Simulation summary

According to HISS, Hf4In2BN(10-10) in P-3m1 (slab thickness = 5.8 Å) has a calculated band gap of 0.00 eV.

According to DFT-LDA, a calcium-on-tantalum substitution (Ca(Ta)) (site 2 of 2) in 6R-tantalum diselenide (1-in-8 replacement) has an electronic DOS in a window of about ±0.4 eV centered on the Fermi energy of 0.497 states/eV per atom.